CaCrO3 (space group Pnma)
functional: r2SCAN+U
magnetic moment: 0.00 μB per atom